DFT results

According to the study of adsorption in HSE06 (starting from r²SCAN+rVV10's structures), the (0 0 1) facet of Sc10Se19 (P4_2/n) has an adsorption energy of S by HSE06 of -0.42 eV.

At the the study of adsorption in HSE06 (starting from r²SCAN's structures) level, the (100) surface of luzonite Ga3AlAs4 (P-43m) shows an adsorption energy of S by HSE06 of 0.21 eV.